Calculated properties

[G0W0@r2SCAN] YPdAg2 (I4/mmm), start: r²SCAN: quasiparticle residue Z_F at the Fermi surface in G₀W₀ starting from r2SCAN = 0.74, G0W0 band narrowing at the Fermi level (r2SCAN starting point) = -3 %, occupied bandwidth from G₀W₀ on top of r²SCAN = 7.28 eV
[DFT (r2SCAN)] BaZn(BO₃)F (P6̄): electronic part of the relative permittivity (ε_el) = 2.90, frequency of the lowest Γ-point optical mode = 119 cm-1, highest phonon frequency at Γ with the non-analytical term correction = 1348 cm-1, average frequency of the IR-active modes = 155 cm-1
[DFT (r2SCAN)] Nb₃GaN (Cmcm), (130) surface plane: workfunction = 4.21 eV
[DFT (r2SCAN)] cubic perovskite KPaO₃: density ρ = 6.39 g/cm3, E_compound − E_competing phases = -63 meV/atom, cohesive energy per atom = 6.52 eV/atom
[DFT (r2SCAN)] W7Mo (Im-3m): volume per atom = 15.9 Å³ per atom
[HSE06 with spin-orbit coupling] ilmenite-type zinc metagermanate (R3̄): calculated energy gap = 4.42 eV
[r2SCAN+rVV10] Sc₃Se₄ (C2/m): volume per atom = 22.4 Å³ per atom
[r2SCAN with the gap of HSE06, with independent particles] Sr2Hf3O8 (P-1): film k at 365 nm = 0.00, refractive index n of the film at 365 nm = 2.05
[DFT (r2SCAN)] Cu2ZnSiTe2Se2 (P1), temperature: 300: lattice contribution to the c-axis thermal conductivity at room temperature from Boltzmann transport theory at the r2SCAN level = 5.36 W/(m·K)
[r2SCAN+rVV10] Sr₂Au₃As (Fmmm): magnetic moment = 0.00 μ_B/atom
[DFT (r2SCAN)] CaCd2Se3 (Cc): volume per atom = 30.9 Å³ per atom
[DFT (r2SCAN)] LuGaO₃ (P6₃cm): density ρ = 8.23 g/cm3, E_compound − E_competing phases = 12 meV/atom, cohesive energy per atom = 6.13 eV/atom [expt.: LuGaO3 (phase not stated): density = 8.8 g/cm³]